First-principles data

[DFT-PBEsol] Ca2SSe (space group P4/mmm, tetragonal): n_avg (long-wavelength limit, mean over directions) = 2.350, Δn (n_e − n_o) = -0.005
[DFT-PBEsol] As2Ca2Sr (space group P-3m1, trigonal): n_avg (long-wavelength limit, mean over directions) = 2.736
[DFT-PBEsol] Ba3O9Sc2W (space group P-3m1, trigonal): n_avg (long-wavelength limit, mean over directions) = 2.246, Δn (n_e − n_o) = -0.014
[DFT-PBEsol] LaRbSe2 (space group P-3m1, trigonal): n_avg (long-wavelength limit, mean over directions) = 2.301, Δn (n_e − n_o) = -0.297
[DFT-PBEsol] AlMg2NaTe4 (space group I-42m, tetragonal): n_avg (long-wavelength limit, mean over directions) = 2.382, Δn (n_e − n_o) = 0.024
[DFT-PBEsol] Ge2O6Zr (space group P-31m, trigonal): n_avg (long-wavelength limit, mean over directions) = 2.171, Δn (n_e − n_o) = 0.010
[DFT-PBEsol] CsRbHgO2 (space group I4mm): n_avg (long-wavelength limit, mean over directions) = 1.807, Δn (n_e − n_o) = 0.246
[DFT-PBEsol] Cd2Mg3Se6Zn (space group P-4m2, tetragonal): n_avg (long-wavelength limit, mean over directions) = 2.444
[DFT-PBEsol] InO3Sc (space group R3c, rhombohedral): n_avg (long-wavelength limit, mean over directions) = 2.198, Δn (n_e − n_o) = -0.070
[DFT-PBEsol] LiLuOS (space group P4/nmm, tetragonal): n_avg (long-wavelength limit, mean over directions) = 2.320, Δn (n_e − n_o) = -0.125
[DFT-PBEsol] GeMgN2 (space group R-3m, rhombohedral): n_avg (long-wavelength limit, mean over directions) = 2.495, Δn (n_e − n_o) = -0.207
[DFT-PBEsol] GeHfO8Sn2 (space group P2/m, monoclinic): n_avg (long-wavelength limit, mean over directions) = 2.146
[DFT-PBEsol] Cl2Pb2Te (space group P-3m1, trigonal): n_avg (long-wavelength limit, mean over directions) = 2.987
[DFT-PBEsol] Ag2HISe (space group P21/m, monoclinic), in the K2HSeI lattice: n_avg (long-wavelength limit, mean over directions) = 2.092
[DFT-PBEsol] Ag2BaHfSSe3 (space group P1, triclinic): n_avg (long-wavelength limit, mean over directions) = 2.775
[DFT-PBEsol] KLaSSe (space group R3m, rhombohedral): n_avg (long-wavelength limit, mean over directions) = 2.273, Δn (n_e − n_o) = -0.334
[DFT-PBEsol] Ag3Se2TaTe2 (space group Cmm2, orthorhombic): n_avg (long-wavelength limit, mean over directions) = 2.576
[DFT-PBEsol] GeO8SiSn2 (space group Cmmm, orthorhombic): n_avg (long-wavelength limit, mean over directions) = 2.086
[DFT-r2SCAN] beta′-MoO3 (space group P21/c), +4.5% shear strain between [010] and [001]: n_avg (long-wavelength limit, mean over directions) = 2.331; vs measured: unstrained MoO3 (Pnma): refractive index 2.3
[DFT-PBEsol] InKS2 (space group I-4m2, tetragonal): n_avg (long-wavelength limit, mean over directions) = 2.234
[DFT-PBEsol] CdLi4N2 (space group R-3m, rhombohedral): n_avg (long-wavelength limit, mean over directions) = 2.617
[DFT-PBEsol] HgMg3S4 (space group P-43m, cubic): n_avg (long-wavelength limit, mean over directions) = 2.266, Δn (n_e − n_o) = 0.000
[DFT-r2SCAN] Cs3Pd2RbSeTe3 (space group P1, triclinic): n_avg (long-wavelength limit, mean over directions) = 2.521
[DFT-PBEsol] CdCsLiSe2 (space group I-4m2, tetragonal): n_avg (long-wavelength limit, mean over directions) = 2.318
[DFT-r2SCAN] MgY4Se7 (space group Cm), +3% uniaxial strain along [010], other dimensions held: n_avg (long-wavelength limit, mean over directions) = 2.661
[DFT-PBEsol] N2OTi2 (space group Cmc21, orthorhombic): n_avg (long-wavelength limit, mean over directions) = 2.455
[DFT-PBEsol] GeSi9 (space group I-4): n_avg (long-wavelength limit, mean over directions) = 3.696
[DFT-PBEsol] InN2Sc (space group P3m1, trigonal): n_avg (long-wavelength limit, mean over directions) = 2.635
[DFT-PBEsol] CaPbTe2 (space group R-3m, rhombohedral): n_avg (long-wavelength limit, mean over directions) = 3.323
[DFT-PBEsol] SrSc2HfO6 (space group P-3m1): n_avg (long-wavelength limit, mean over directions) = 2.084, Δn (n_e − n_o) = 0.087
[DFT-PBEsol] Al4As3P (space group P-4m2, tetragonal): n_avg (long-wavelength limit, mean over directions) = 3.031
[DFT-PBEsol] Rb4SSe (space group R-3m, rhombohedral): n_avg (long-wavelength limit, mean over directions) = 1.828, Δn (n_e − n_o) = -0.001